DFT results

| compound | space group | case | method | remark | result |
|---|---|---|---|---|---|
| Ac2H2SeTe | P-3m1 | - | DFT-r2SCAN | - | calculated smallest direct gap 2.607 eV |
| Cs3NbO4 | Imm2 | - | DFT-HSE06 | - | calculated band gap 4.78 eV |
| Ni3RuY4 | I4/mmm | I4/mmm atomic arrangement with 42% mixed pairs | SevenNet-l3i5 (machine-learned potential) | - | energy relative to the P4/mmm order -0.690 meV/atom |
| Ge2Si2Sn | Imm2 | +3% strain applied along the [100] axis | DFT-PBEsol | - | volume 24.1 Å³/atom |
| AgSnBi | P42/mmc | - | SevenNet-0 (machine-learned potential) | - | energy relative to the F-43m order -2.794 meV/atom |
| ScSi (scandium monosilicide) | Pnma | - | DFT-PBEsol | - | volume 17.6 Å³/atom |
| Fe5Hf | F-43m | biaxially strained by -1% in the (001) plane | WC | - | magnetic moment 1.60 μB/atom |
| C2H6Cl5SeTa | Cmc2_1 | - | PBE0 | - | calculated smallest direct gap 3.971 eV |
| In2TiF6 | P-3m1 | - | DFT-HSE06 | - | volume 16.9 Å³/atom |
| Zr4Ti2BSb2 | Amm2 | +1% biaxial strain in the (100) plane | DFT-r2SCAN | - | density of states within about 0.2 eV of the Fermi level 0.379 states/eV per atom; energy relative to the unstrained cell 2.715 meV/atom; mean in-plane stress, positive in tension 2.152 GPa |
| PtCu3 | P4/nmm | -1.2% biaxial strain in the (001) plane | DFT-r2SCAN | - | strain normal to the (001) plane 2.114 % |
| Ba2GaSe | Cmcm | +3% [100]/[001] shear strain | DFT-r2SCAN | - | calculated band gap 0.00 eV |
| In2Ni3Te2 | C2/m | - | DFT-PBEsol | - | formation energy -0.23 eV/atom |
| IrCu8 | I4/mmm | - | DFT (LDA) | doubtful: it includes the strain energy of another functional's geometry | formation energy 0.08 eV/atom |
| Br5Li2Mn | Cm | - | MACE-MPA-0 (machine-learned potential) | - | formation energy -1.26 eV/atom |
| C14H14N4Se6 | P-1 | - | PBEsol+D3(BJ) | - | density of states within about 0.4 eV of the Fermi level 0.136 states/eV per atom |
| OTi6 | P-31c | +3.6% (10-10) biaxial strain, out-of-plane dimension fixed | DFT-PBEsol | - | calculated band gap 0.00 eV |
| Y2ZrIr3 | P4/mmm | +1% biaxial strain in the (001) plane | DFT-r2SCAN | - | calculated band gap 0.00 eV |
| Ba6Mn2N6O | R-3 | - | DFT-r2SCAN | - | lowest optical phonon at the zone centre (negative if imaginary) -242.7 cm⁻¹ |
| ZrMo3 | Fm-3m | - | SCAN | - | calculated band gap 0.00 eV |
| KNbO3 (potassium metaniobate) | P4mm | biaxially strained by -2% in the (110) plane | DFT-r2SCAN | - | energy relative to the unstrained cell 9.133 meV/atom; mean in-plane stress, positive in tension -5.553 GPa |
| AgLaO4Ti | P4/nmm | P = 9 GPa | mBEEF | - | calculated smallest direct gap 2.907 eV |
| NTi3Zr3 | P1 | P = 6 GPa | DFT-PBEsol | - | density of states within about 0.2 eV of the Fermi level 1.066 states/eV per atom |
| CFO3RbZn | P-6m2 | - | r²SCAN+D3(BJ) | doubtful: it includes the strain energy of another functional's geometry | formation energy -1.82 eV/atom |
| Al2As2InN | P3m1 | - | DFT-HSE06 | - | density of states within about 0.4 eV of the Fermi level 0.067 states/eV per atom |
| C2PbSnV4 | P-6m2 | - | SCAN | doubtful: it includes the strain energy of another functional's geometry | formation energy -0.34 eV/atom |
| AuCl3 (auric chloride) | P2_1/c | biaxially strained by +0.5% in the (001) plane | r²SCAN+D3(BJ) | - | energy relative to the unstrained cell -0.006 meV/atom; mean in-plane stress, positive in tension 0.095 GPa |
| NiSe2 | Pa-3 | - | LDA (VWN) | - | density of states within about 0.4 eV of the Fermi level 0.635 states/eV per atom |
| Ag3P11 | Cm | +2% (100) biaxial strain, out-of-plane dimension fixed | DFT (LDA) | - | calculated smallest direct gap 1.146 eV |
| AsCNbZr | P-3m1 | P-3m1 atomic arrangement with 10% mixed pairs | DFT (LDA) | - | density of states within about 0.4 eV of the Fermi level 0.228 states/eV per atom |
| As3B3InSb | P1 | - | PET-OMat-S (machine-learned potential) | - | lowest optical phonon at the zone centre (negative if imaginary) 50.64 cm⁻¹ |
| C4H7BrINTe2 | Cc | - | DFT-HSE06 | - | formation energy -0.06 eV/atom |